First-principles data

- Co (No. 225), interstitial C paired with interstitial N, 108-site supercell, 2.65 Å apart, sharing 2 host neighbours, C beside 6 Co, N beside 6 Co: RPBE on rescaled r²SCAN geometries (remark: not checked against measurements) E_bind (> 0 attractive, < 0 repulsive) -0.128 eV
- amorphous In-Zn-O with In:Zn = 2:1, O atom (bonded to 4 In at 2.18 to 2.23 Å), defect-free, quenched sample 3: r²SCAN with semicore states (remark: such values missed their lab check; a learned potential made the glass) nuclear quadrupole coupling constant C_Q of ¹⁷O -1.70 MHz
- hydroxylated monoclinic HfO2(-111), with 2.3 terminal OH and 2.3 bridging OH per nm², surface Hf atom (bonded to 6 O, and to N of the adsorbate; 1.8 Å below the adsorbate-free surface's top heavy atom; one of 2 alike) beside the adsorbed product of the step O-Zr(NMe2)3* + H2O → O-Zr(NMe2)2(OH)* + HNMe2 (earlier: Zr(NMe2)4 binds at O-H and loses NMe2 as HNMe2), coverage 0.76 per nm²: r²SCAN ΔSCF on r²SCAN+rVV10 geometries (remark: its lab check passed, but had no case like this; the product may have lower forms; less sure for a transition metal in a compound) Hf 4f7/2 CLS relative to the substrate component 0.01 eV, Hf 4f7/2 initial-state shift vs. the substrate line 0.01 eV, core-hole screening contribution to the Hf 4f7/2 BE shift relative to the substrate signal 0.00 eV
- a bilayer of ZrSSe (S-Zr-Se from the bottom) on PtSe2 in AbC CaB stacking, sites lettered from the bottom, anions in capitals, strained to a common lattice: optB86b-vdW (remark: not checked against measurements) electrostatic potential difference (vacuum above minus vacuum below) -176.3 mV
- amorphous In-Ga-O with In:Ga = 1:2, Ga atom (bonded to 4 O; 3.81 Å from the defect) at an O vacancy holding one H (charge -1; as H on metal; the missing O was bonded to 1 In and 3 Ga; nearest metals Ga at 1.4 Å, Ga at 2.0 Å, Ga at 2.3 Å, In at 3.1 Å and Ga at 3.3 Å): r2SCAN (remark: such values missed their lab check; a learned potential made the glass; metals trap two of the electrons, and in HSE06 such forms are almost never as stable as charge +1) ⁷¹Ga QCC (C_Q) 16.9 MHz, quadrupolar asymmetry 0.60
- Cu on Ga's site near the interface of amorphous SiO2 on amorphous InGaZnO4, 2.8 Å into the amorphous InGaZnO4 from interface 1: HSE06 (remark: one site in one model; one charge is only metastable; the glass itself may hold the carrier; includes a wider rearrangement of the stack) Et − Ev (-1/-2), a-InGaZnO₄ 2.97 eV
- wz-ZnO:Na,In with 16.7% Na and 16.7% In as percentages of all cation sites, stress-free, one quasi-random Zn32Na8In8O48 cell, uniform polarization reversal through the layered hexagonal structure: HSE06 on r²SCAN+rVV10 geometries (remark: not checked against measurements) polarisation switching barrier 49.0 meV per formula unit
- short-circuited TiN(111)/Hf₀.₅Zr₀.₅O₂(001)/TiN(111) capacitor with a polar Pca2_1 film and Ti-terminated electrodes, 8 cation planes thick, ordered alloy, rock-salt TiN strained to fit the film, abrupt single-domain model, polarization counted from cubic fluorite, with 1/2 O removed and 1/2 F added for each outermost cation at its top interface, polarized away from the top interface, planes counted from the interface that the polarization points away from: r²SCAN+rVV10 (remark: not checked against measurements; the film became distorted at an interface) out-of-plane polar cation–anion displacement in cation layer 2 0.25 Å, out-of-plane polar cation–anion displacement in cation layer 3 0.26 Å, out-of-plane polar cation–anion displacement in cation layer 4 0.26 Å, out-of-plane polar cation–anion displacement in cation layer 5 0.26 Å, out-of-plane polar cation–anion displacement in cation layer 6 0.26 Å, out-of-plane polar cation–anion displacement in cation layer 7 0.18 Å
- [InBr₂(H₂O)₄]+ in aqueous media, octahedral, singlet: B3LYP-D4/C-PCM with 12 explicit outer waters mean In–Br bond distance 2.632 Å, average indium–water bond length 2.246 Å, count of donated hydrogen bonds to outer-sphere water 8, count of accepted hydrogen bonds from outer-sphere water 4
- a-InGaZnO₄ at a low density of 4.75 g/cm³, O atom (neighbours Zn at 2.03 Å (which has 4 O), In at 2.06 Å (3 O), In at 2.08 Å (5 O); 5.52 Å from the defect) at an O vacancy holding one H (charge 0; as H on metal; the missing O was bonded to 1 In, 1 Ga and 1 Zn; nearest metals In at 2.1 Å, Zn at 2.1 Å, Ga at 3.0 Å, Ga at 3.5 Å and Zn at 3.7 Å): r2SCAN (remark: not checked against measurements; a learned potential made the glass; this form is never the stable one in HSE06) oxygen-17 isotropic hyperfine coupling (HFC) -65.0 MHz, principal value of A(¹⁷O) with the smallest magnitude -43.0 MHz, ¹⁷O hyperfine tensor eigenvalue of second-largest magnitude -43.0 MHz, largest-magnitude ¹⁷O A-tensor principal component -109 MHz
- cleavage of the Sc–N bond by H₃PO₄ in water for the Sc(OH)F(H₂O)-NHSc(OH)₂(H₂O) cluster model of ScN, 3 further explicit waters, etchant at 1 mol/L, a path on which the metal first binds the new group: ωB97M-V/SMD//B3LYP-D4 (remark: this method missed its lab check; the metal has fewer neighbors than in many solids, so may react far more easily than its film; the metal may hold too few waters; ωB97M-V's barriers on metals are below measured ones; forms with a further bridge, which can be much lower, were left out) gas-phase electronic energy component of the Gibbs free energy of activation at 25 °C 12.4 kJ/mol, implicit solvation contribution to the free energy barrier at 25 °C 39.9 kJ/mol, ZPE contribution to ΔG‡ at 25 °C 1.1 kJ/mol, thermal enthalpy contribution to the Gibbs free energy of activation at 25 °C -3.2 kJ/mol, -TΔS term in the Gibbs free energy barrier at 25 °C 4.3 kJ/mol
- Pt (Fm-3m), Ge migration by the vacancy mechanism, path: the lowest for long-range travel, on Pt's site, paired with a vacancy of Pt: PBEsol (remark: this method missed its lab check) lowest principal value of the elastic dipole difference, saddle point minus orientation-averaged ground state (positive = expansive) 1.5 eV, ΔP2 (ΔP1 ≤ ΔP2 ≤ ΔP3), principal values of the saddle-point elastic dipole minus the orientation-averaged ground-state dipole, positive = expansive 1.9 eV, largest eigenvalue of ΔPij = Pij(saddle) − ⟨Pij(ground state)⟩ averaged over orientations (positive for lattice expansion) 9.0 eV
- an adlayer of atomic F on Al/Cu-terminated θ-CuAl2(101), 1.41 nm² cell: rev-vdW-DF2 (remark: not checked against measurements; lies above a mixture of thinner and denser layers in rev-vdW-DF2) average formation energy per adsorbed species at 4.3 per square nanometre, relative to F₂ in the gas phase -4.20 eV
- H-terminated InN(0001) apart from the reaction site, reaction B(C2H5)3(g) + NH2* → NH(B(C2H5)2)* + C2H6(g) (exchange with a surface group; the two bonds swap partners) at a surface In atom, H on three top atoms in four, a neighbouring In bears H, 1.30 nm² cell: transition-state theory on rev-vdW-DF2//r²SCAN+rVV10 (remark: not checked against measurements; the surface rearranged as it relaxed) log10 of the rate constant in s⁻¹ from an intermediate at 400 °C 4.1, log10 of the rate constant in s⁻¹ from an intermediate at 550 °C 5.7, log10 of the rate constant in s⁻¹ from an intermediate at 700 °C 6.8
- zinc-blende GaAs (F-43m), S on As's site next to interstitial H, charge +1, spin 1/2, about C3v symmetry: PBEsol on HSE06 geometries (remark: this charge is never the stable one) net unpaired spin on all arsenic atoms combined 0.24 electrons, net unpaired spin on all gallium atoms combined 0.27 electrons, net unpaired spin on all hydrogen atoms combined 0.22 electrons, net unpaired spin on all sulfur atoms combined 0.28 electrons
- a Si dangling bond (backed by two Si and one O) near the interface of HfSiO4 on Si(001), 0.7 Å into the Si from interface 1, the upper (001) face of Si against HfSiO4, total charge +1, reaction: Si-H + H on an anion → bare Si + H2: r2SCAN (remark: one path at one site in one model; the reactants have a lower arrangement; the same calculation in HSE06 missed its lab check) Ea (forward) 0.55 eV, ΔE = E_final − E_initial 0.42 eV